Compound  Symmetry  System  Functional  Remark  ΔE$_{f}$ [eV per atom]
Cr3AgO8  C2/m  -  r2SCAN meta-GGA  doubtful: it includes the strain energy of another functional's geometry  -1.7
CuIn$_{2}$S$_{4}$  I$\bar{4}$  -  DFT (PBEsol)  -  -0.4
Al$_{4}$CuRh  Cmmm  -  DFT (PBEsol)  -  -0.4
PoSZr  Pnma  -  PET-MAD-S 1.6+D3(BJ) (machine-learned potential)  -  -1.3
ordered MoS$_{0.25}$Se$_{0.75}$Te  Cm  -  DFT-LDA  doubtful: it includes the strain energy of another functional's geometry  -0.5
ordered ScTe$_{0.5}$Se$_{0.5}$  P4/mmm  -  rSCAN  -  -1.5
CrMo$_{6}$Nb  P4/mmm  -  PET-OMat-S (machine-learned potential)  -  0.0
Ba3Au2Hg2Sb4  P-3m1  -  r2SCAN meta-GGA  -  -0.8
ordered ScTa$_{0.75}$Nb$_{0.25}$O$_{4}$  C2  -  r2SCAN meta-GGA  -  -3.5
GeMn$_{2}$Ni$_{3}$  P6$_{3}$/mmc  -  PET-OMat-S (machine-learned potential)  -  -0.2
O$_{4}$PtZn$_{2}$  Cmmm  -  r2SCAN meta-GGA  -  -1.2
PbY$_{2}$  P4/nmm  -  r2SCAN meta-GGA  -  -0.6
Ga$_{2}$Ge$_{2}$Te$_{5}$  P$\bar{3}$m1  -  optB88-vdW  doubtful: it includes the strain energy of another functional's geometry  -0.1
IrSbZr  P$\bar{6}$2m  -  DFT (PBEsol)  -  -0.7
In$_{2}$SSn  I$\bar{4}$2d  -  r2SCAN meta-GGA  -  -0.3
Mg$_{2}$O$_{5}$Y$_{2}$  P6$_{3}$/mmc  -  r2SCAN meta-GGA  -  -3.3
SrMgAg2Au3  C2  -  r2SCAN meta-GGA  -  -0.5
S$_{2}$Sb  C2/m  C2 before optimization  PET-OMAD-S (machine-learned potential)  doubtful: it includes the strain energy of another functional's geometry  -0.2
H$_{6}$TiZn  R$\bar{3}$m  -  r2SCAN meta-GGA  -  0.3
CuAl2-type NiTa$_{2}$  -  -  PET-OMat-S (machine-learned potential)  -  -0.2
In$_{2}$SeSn  Amm2  -  HSE06 hybrid DFT  doubtful: it includes the strain energy of another functional's geometry  -0.2
Hg$_{2}$S$_{6}$SnZn$_{3}$  P1  -  MACE-MPA-0 (machine-learned potential)  -  -0.4
Ti2Mo2N3  I4/mmm  -  DFT (PBEsol)  -  -1.3
AlGe$_{2}$O$_{6}$Ta  R$\bar{3}$  -  r2SCAN+rVV10  -  -2.4
Au2GeTe3  Imm2  -  r2SCAN meta-GGA  -  0.0
Fe$_{2}$NS$_{3}$  C2/m  C2/m chemical order, 50% hetero-pairs  r2SCAN+rVV10  -  -0.3
B5PAs2Sb2  I-4m2  -  vdW-DF  -  0.1
ordered Mg$_{0.5}$Zn$_{0.5}$O  R3m  -  r2SCAN meta-GGA  -  -2.2
stannite-type copper zinc germanium selenide  -  -  PET-OMat-S (machine-learned potential)  -  -0.4
GaI$_{4}$Na$_{3}$  I4/mmm  -  PET-OMat-S (machine-learned potential)  -  -1.1
CaFMgP  P4/nmm  -  r2SCAN+rVV10  -  -2.2
C$_{24}$H$_{15}$F$_{6}$O$_{8}$PTe$_{8}$  P$\bar{1}$  -  PBEsol+D3(BJ)  doubtful: it includes the strain energy of another functional's geometry  -0.3